molybdenum disilicide (space group I4/mmm, no. 139), freestanding 1.19 nm thick membrane with (101) surface orientation, made, 12 atomic planes, Si termination top and bottom, bulk-truncated d12(Si–Mo) = 0.99 Å, 300 K, I ∥ [010] by RPBE on rescaled r²SCAN geometries (remark: not checked against measurements) -> G_ball/W 7.49 G₀/nm, area-normalized ballistic conductance 0.486 ×10¹⁵ S/m², bulk-normalized ballistic conductance per area 4.35, relative conductivity σ/σ_bulk (constant-τ approximation, same τ for both) 2.69
gas-phase reaction Hf(MeCp)2(CH3)2 + cyclo[OSiH2OSiH2OSiH2] → Hf(OSiH2OSiH2OSiH2CH3)(MeCp)2(CH3), second reactant: a molecular model of a siloxane ring of three Si; surface modeled: silica by PBE0-D3(BJ)//ωB97X-D3(BJ) (remark: not checked against measurements) -> enthalpy of the singlet transition state relative to the separated reactants at 298 K 66.2 kJ mol⁻¹
InAs (space group F-43m) doped with 6.6×10²⁰ cm⁻³ C occupying 3.7% of the As sublattice, periodically arranged neutral impurities, cell dimensions from r2SCAN+rVV10 for the undoped crystal, no spin-orbit interaction by r2SCAN (remark: the same calculation in HSE06 missed its lab check) -> upward shift of the absorption onset energy 0.305 eV, hole optical mass 0.494 mₑ, bare plasma energy 1.36 eV
polar orthorhombic ZrO₂ (space group 29) with cation-site Ca at 3.12% and compensating O vacancies on 1.56% of the O sublattice, (111) film, 0% biaxial strain, Zr₃₁CaO₆₃ SQS cell, homogeneous polarization switching with polar and spacer layers interchanged by PBEsol (remark: the same calculation in r2SCAN+rVV10 missed its lab check; real films switch at far lower fields) -> intrinsic coercive field from the maximum slope of the switching path, forward 8.2 MV/cm, theoretical intrinsic coercivity from the steepest slope of the polarization-reversal path, backward 7.2 MV/cm
amorphous 2:1:3 indium-gallium-zinc oxide, O atom (bonded to 1 In and 3 Zn; 2.84 Å from the defect) at an O vacancy holding one H (charge -1; as H on metal; the missing O was bonded to 2 In and 1 Zn; nearest metals Zn at 1.8 Å, In at 2.1 Å, In at 2.3 Å, In at 3.3 Å and In at 3.4 Å) by HSE06 on r²SCAN geometries (remark: such values missed their lab check; a learned potential made the glass; metals trap two of the electrons, and in HSE06 such forms are almost never as stable as charge +1; includes a lasting rearrangement of the glass) -> ¹⁷O quadrupole coupling constant (C_Q) -2.09 MHz
Pca2_1 HfO₂ (011) slab in vacuum (4 cation layers), P ∥ c, 3 H₂O(ads) per face and 1 H⁺ transferred (+ face → − face) per 37 Å² cell by r²SCAN+rVV10 (remark: not checked against measurements) -> (d_1,2 − d_bulk)/d_bulk for cation planes numbered from the +P face -6.4 %, (d_2,3 − d_bulk)/d_bulk for cation planes numbered from the +P face 3.9 %, (d_3,4 − d_bulk)/d_bulk for cation planes numbered from the +P face -5.4 %
hydroxylated alpha-phase Al₂O₃ (0001) with 15.3 × 10¹⁴ bridging OH groups per cm², B atom (in BCl; bonded to Cl, and to 2 O of the surface) of the adsorbed product of the step O-H* + O-BCl2* → (O)2BCl* + HCl (earlier: BCl3 binds at O-H and loses Cl as HCl), coverage = 0.73/nm2 by PBEsol ΔSCF on r²SCAN+rVV10 geometries (remark: not checked against measurements; the product may have lower forms) -> B 1s BE shift from B with 3 bonded Cl neighbors in BCl₃ vapor -3.31 eV
HfZrO4 (space group Cmmm), interstitial F by HSE06 (remark: the guest may have taken a host atom's site) -> nearest-neighbor F-Hf distance (charge state +1) 2.22 Å
cobalt monosilicide (space group P2₁3, no. 198), point defect Ga(Co) by RPBE (remark: not checked against measurements; may not be converged with the cell's size) -> defect formation energy relative to the lowest-energy Ga site at the Co-rich limit where a native defect becomes spontaneous 3.84 eV, defect formation energy relative to the lowest-energy Ga site at the Si-rich limit where a native defect becomes spontaneous 0.39 eV, relative formation energy of Ga (most stable site = 0) at chemical potentials midway between the two limits 2.12 eV
SiBr3I adsorbed on Si-terminated TaSi2(10-12) by rev-vdW-DF2 -> ΔE_ZPE upon adsorption 0.01 eV, net Bader charge of the adsorbate -0.11 e, adsorbate-induced work function change, one adsorbate per 1.53 nm² -0.24 eV, highest unscaled harmonic adsorbate frequency ω_max 452 cm^-1
wurtzite Al0.75Sc0.25N with Mg on 2.08% of the cation sites and O on 2.08% of the anion sites, stress-free, one quasi-random Al35Sc12MgN47O cell, uniform polarization reversal through the layered hexagonal structure by r²SCAN+rVV10 -> ½ΔP on switching, c-axis component 116.3 μC cm⁻², average anion displacement during polarization switching, measured against the cations 1.098 Å, path-averaged effective charge of an anion -2.97 e
SiO₂ on strained Si₀.₇₅Ge₀.₂₅(001), lattice-matched in-plane to Si, Si dangling bond (backed by two Si and one Ge, a centre of the Pb family) near the interface, 0.9 Å into the Si0.75Ge0.25 from interface 1, total charge 0, reaction: Si-H + H2O → Si-OH + H2 by HSE06 (remark: one path at one site in one model; an end point may not be fully relaxed; the reactants have a lower arrangement; not checked against measurements) -> forward activation energy 1.42 eV, reaction energy ΔEr (EFS − EIS) -0.37 eV